First-principles data

compound, symmetry, system, theory, remark, V/N [Å^3/atom]
ZrTiPd, No. 129, +0.8% (001) biaxial strain, EAM (force field), doubtful: it relaxed to a cell whose proportions differ from the given one's by over 8%, 19.0
MoSe3 (molybdenum triselenide), No. 74, -, LDA, -, 21.9
SrPdAu4, No. 216, -, MS0, -, 19.4
Ca2LaTaO6, R-3, at 5 GPa, PBEsol, -, 13.7
La2AsTe, No. 166, -, PBEsol, -, 30.5
Rb2KNaPt2C4, Cm, -, r2SCAN, -, 24.1
SrAl2S4 (strontium thioaluminate), No. 97, -0.8% (110) biaxial strain, PET-OMat-S (machine-learned potential), -, 23.8
La3LuO6, No. 156, at 5 GPa, r2SCAN, -, 14.9